Calculated properties

substrate-free single-layer h-BN, one impact of a neutral 50 eV Ar atom, incident at 75° from the normal, on a line that passes 1.75 Å from N at the top and 1.78 Å from B at the top, slab at 0 K, depths below the host's highest atom, negative above it by r2SCAN molecular dynamics (remark: one trajectory, not a mean) => change in potential energy ΔU at t = 0.8 fs -0.03 eV, change in potential energy ΔU at t = 5 fs -0.02 eV, change in potential energy ΔU at t = 9.2 fs 0.01 eV, change in potential energy ΔU at t = 13.4 fs 0.08 eV, change in potential energy ΔU at t = 17.6 fs 0.18 eV, change in potential energy ΔU at t = 21.8 fs 0.36 eV
Cu(110) without adsorbates, one impact of a neutral 25 eV Ar atom, 0° off-normal, 0 K slab, initial line of flight 1.25 Å from Cu in the top layer and 1.01 Å from Cu at z = 1.1 Å, depth z positive into the slab from the outermost host atom by r2SCAN molecular dynamics (remark: one trajectory, not a mean) => change in potential energy ΔU at t = 41.4 fs 12.70 eV, change in potential energy ΔU at t = 43.4 fs 12.33 eV, change in potential energy ΔU at t = 65 fs 10.38 eV, change in potential energy ΔU at t = 83.8 fs 10.89 eV, change in potential energy ΔU at t = 117.3 fs 13.11 eV, change in potential energy ΔU at t = 133.7 fs 13.20 eV
bare GaN(10-10) surface, one impact of a neutral 15 eV Ar atom, incident along the normal, aimed at a point 0.1 Å from the middle of the widest gap between the top atoms, on a line that passes 1.64 Å from N at the top and 1.73 Å from Ga 0.3 Å below the top, slab at 0 K, depths below the host's highest atom, negative above it by r2SCAN molecular dynamics (remark: one trajectory, not a mean) => change in potential energy ΔU at t = 1.3 fs -0.04 eV, change in potential energy ΔU at t = 8.9 fs -0.01 eV, change in potential energy ΔU at t = 16.5 fs 0.40 eV, change in potential energy ΔU at t = 24.3 fs 2.17 eV, change in potential energy ΔU at t = 34.2 fs 7.32 eV, change in potential energy ΔU at t = 40 fs 10.04 eV
single free layer of graphene, one impact of a neutral 50 eV Ar atom, normally incident, aimed 1.10 Å from one top-layer C atom and 1.11 Å from another, substrate temperature 0 K, depths relative to the highest substrate atom, negative above it by r2SCAN molecular dynamics (remark: one trajectory, not a mean) => change in potential energy ΔU at t = 396.9 fs 21.37 eV
bare Si(100) p(2x2) slab with tilted dimers, one impact of a neutral 25 eV H atom, 0° off-normal, 0 K slab, initial line of flight 1.79 Å from Si in the top layer and 0.84 Å from Si at z = 1.4 Å, depth z positive into the slab from the outermost host atom by r2SCAN molecular dynamics (remark: the pseudopotentials make the closest collision's repulsion too low; one trajectory, not a mean) => change in potential energy ΔU at t = 0.1 fs -0.13 eV, change in potential energy ΔU at t = 1 fs -0.35 eV, change in potential energy ΔU at t = 1.9 fs -0.73 eV, change in potential energy ΔU at t = 2.8 fs -1.13 eV, change in potential energy ΔU at t = 3.7 fs -1.17 eV, change in potential energy ΔU at t = 4.6 fs 0.95 eV
H-capped Si0.5Ge0.5(100)-(2×1) surface (one H per dimer atom) to which 6.5 O per nm² have been added, recoil ejection of SiO from the surface, kick along the outward normal to the group SiO as a whole with ligands that it shared with its neighbours, which has 2 Si-Si, 1 Si-Ge and 1 O-Si bonds to the surface and whose Si lies 3.56 Å below the highest atom, 1.22 nm² cell at 0 K, one trajectory after a recoil of 11.18 eV by r2SCAN molecular dynamics => change in potential energy ΔU at t = 7.82 fs 1.53 eV, change in potential energy ΔU at t = 16.11 fs 3.71 eV, change in potential energy ΔU at t = 26.53 fs 5.62 eV, change in potential energy ΔU at t = 40.03 fs 6.53 eV, change in potential energy ΔU at t = 55.03 fs 7.22 eV, change in potential energy ΔU at t = 71.53 fs 7.18 eV
Mo(110) with 0.5 ML O in threefold hollows, (2×1), one impact of a neutral 35 eV Ar atom, perpendicular incidence, impact site 0.1 Å from the centre of the largest hollow among the top atoms, path missing Mo (0.1 Å below the top) by 1.57 Å and Mo (0.1 Å below the top) by 1.60 Å, slab temperature 0 K, depth origin at the host's highest atom, increasing downward by r2SCAN molecular dynamics (remark: one trajectory, not a mean) => change in potential energy ΔU at t = 200.4 fs 10.02 eV, change in potential energy ΔU at t = 368.4 fs 14.14 eV
rearranged form of bare monoclinic HfO2(001), then modified (O replaced by 2 Cl: 2.8 per nm²), recoil ejection of HfCl from the surface, kick along the outward normal to the group HfCl as a whole with ligands that it shared with its neighbours, which has 5 Hf-O, 1 Hf-Cl and 1 Cl-Hf bonds to the surface and whose Hf lies 3.62 Å below the highest atom, 1.06 nm² cell at 0 K, one trajectory after a recoil of 25.31 eV by r2SCAN molecular dynamics => change in potential energy ΔU at t = 10.66 fs 2.04 eV, change in potential energy ΔU at t = 22.89 fs 4.95 eV, change in potential energy ΔU at t = 36.2 fs 7.03 eV, change in potential energy ΔU at t = 48.23 fs 8.48 eV, change in potential energy ΔU at t = 63.84 fs 10.06 eV, change in potential energy ΔU at t = 80.13 fs 11.02 eV
rearranged amorphous InGaZnO4 with OH, recoil ejection of In from the surface, In sitting 2.19 Å below the top atom, 6-fold coordinated to substrate O, one run after a 10.3 eV kick straight out along the normal, lateral cell area 1.16 nm², 0 K by r2SCAN molecular dynamics (remark: may be off, as the trajectory didn't conserve energy well; a learned potential made the glass) => change in potential energy ΔU at t = 181.18 fs 7.18 eV, change in potential energy ΔU at t = 238.18 fs 7.17 eV, change in potential energy ΔU at t = 289.18 fs 7.08 eV
initially clean MgO(100) in which O is replaced by 2 F, 2.8 per square nanometre, recoil ejection of Mg from the surface, one trajectory with 16.22 eV imparted along the outward normal to the topmost atom, Mg, held to the surface by 4 Mg-F bonds, 1.41 nm² surface cell at 0 K by r2SCAN molecular dynamics => change in potential energy ΔU at t = 46.64 fs 12.05 eV, change in potential energy ΔU at t = 56.58 fs 12.26 eV
bare cubic TaN(100), recoil ejection of N from the surface, one run with a 11.22 eV kick on the outermost N, 5-fold N-Ta bonded to the surface, 50° from the outward normal at a random open azimuth, 0.77 nm² surface cell at 0 K by r2SCAN molecular dynamics => change in potential energy ΔU at t = 6.67 fs 1.42 eV, change in potential energy ΔU at t = 13.05 fs 2.52 eV, change in potential energy ΔU at t = 19.12 fs 3.96 eV, change in potential energy ΔU at t = 28.3 fs 6.24 eV, change in potential energy ΔU at t = 39.39 fs 7.34 eV, change in potential energy ΔU at t = 55.92 fs 7.41 eV
fluorinated bixbyite In2O3(111), with 10.1 F per nm², recoil ejection of F from the surface, kick along the outward normal to the F atom, which has 1 F-In bond to the surface and is outermost, 1.78 nm² cell at 0 K, one trajectory after a recoil of 4.362 eV by r2SCAN molecular dynamics => change in potential energy ΔU at t = 8.41 fs 1.08 eV, change in potential energy ΔU at t = 18.72 fs 2.28 eV, change in potential energy ΔU at t = 31.9 fs 2.91 eV, change in potential energy ΔU at t = 45.11 fs 3.18 eV, change in potential energy ΔU at t = 62.72 fs 3.36 eV
initially clean W(110) carrying 14.2 F per square nanometre, one impact of a neutral 25 eV Ar atom, incident along the normal, aimed at a point 0.1 Å from the middle of the widest gap between the top atoms, on a line that passes 1.92 Å from F 1.6 Å above the top and 1.74 Å from F 1.2 Å above the top, slab at 0 K, depths below the host's highest atom, negative above it by r2SCAN molecular dynamics (remark: one trajectory, not a mean) => change in potential energy ΔU at t = 132.1 fs 10.22 eV
α-quartz SiO2(0001), initially bare and closed by siloxane bridges, with 0.7 HF per nm² added, recoil ejection of SiF from the surface, individual trajectory after a 23.94 eV surface-normal kick toward the vacuum on SiF as a whole, linked to the slab by 3 Si–O bonds, its Si located 1.52 Å below the uppermost atom, 1.44 nm² cell at 0 K by r2SCAN molecular dynamics => change in potential energy ΔU at t = 5.48 fs 3.09 eV, change in potential energy ΔU at t = 11.2 fs 8.00 eV, change in potential energy ΔU at t = 18.69 fs 12.24 eV, change in potential energy ΔU at t = 27.58 fs 14.58 eV, change in potential energy ΔU at t = 36.5 fs 15.77 eV, change in potential energy ΔU at t = 48.49 fs 15.80 eV
4H-SiC(0001) with each top-layer Si atom saturated by one H, recoil ejection of SiH from the surface, kick 25° from the outward normal at a random open azimuth to the group SiH as a whole, which has 3 Si-C bonds to the surface and whose Si lies 1.49 Å below the highest atom, 0.98 nm² cell at 0 K, one trajectory after a recoil of 14.91 eV by r2SCAN molecular dynamics => change in potential energy ΔU at t = 6.51 fs 2.55 eV, change in potential energy ΔU at t = 12.6 fs 6.01 eV, change in potential energy ΔU at t = 21.88 fs 9.48 eV, change in potential energy ΔU at t = 32.69 fs 9.82 eV, change in potential energy ΔU at t = 47.35 fs 10.34 eV, change in potential energy ΔU at t = 64.85 fs 11.09 eV
β-Si3N4(10-10) with 4.5 NH2 and 4.5 NH per nm², recoil ejection of N from the surface, kick along the outward normal to the N atom, which has 3 N-Si bonds to the surface and lies 2.70 Å below the highest atom, 1.32 nm² cell at 0 K, one trajectory after a recoil of 17.59 eV by r2SCAN molecular dynamics => change in potential energy ΔU at t = 47.71 fs 13.17 eV, change in potential energy ΔU at t = 59.71 fs 13.80 eV, change in potential energy ΔU at t = 71.71 fs 14.17 eV